Crystal  Symmetry  System  Method  Remark  Result
Hf5S3Se5Te2  P3m1  +4.5% biaxial strain in the (0001) plane  r2SCAN+D3(BJ)  -  a 3.919 Å; cell parameter along the c axis 30.53 Å; ρ 6.700 g/cc; mean distance to the closest neighbouring atom 2.690 Å; shortest bond length from Te to its first coordination sphere 2.894 Å; longest Te–X distance (X = first-shell neighbor) 2.894 Å
TaW2S4  C2/m, No. 12  -  r2SCAN meta-GGA  -  ρ 9.725 g/cc; mean distance to the closest neighbouring atom 2.432 Å; a 13.38 Å; unit-cell edge length b 3.134 Å; cell parameter along the c axis 5.997 Å; conventional unit cell angle β 113.2 degrees
Ni3Zn  P4/mmm, No. 123  -  HSE06 hybrid DFT  -  average DOS within approximately ±0.2 eV of the Fermi level 0.319 states/eV per atom; degree of spin polarisation around EF -31.75 %; maximum local spin moment 1.115 Bohr magnetons
YRh3Ga2  P6/mmm  -  PET-OMAD-S (machine-learned potential)  without LO-TO splitting  highest phonon wavenumber at q = 0 (without LO–TO splitting) 304 cm⁻¹
rock-salt ZrO  Fm-3m, No. 225  -  DFT (PBEsol)  -  average DOS within approximately ±0.4 eV of the Fermi level 0.464 states/eV per atom; highest zone-center phonon frequency of the computed cell 411.1 cm⁻¹
HgZn2CdSSe3  Cm, No. 8  -  HSE06 hybrid DFT  -  mean atomic volume 25.1 Å³/atom
WRu3N4  P3m1  -  AM05  -  theoretical energy band gap 0.00 eV
YNi2SiP  Fmm2, No. 42  -  PET-OMat-S (machine-learned potential)  -  mean atomic volume 14.4 Å³/atom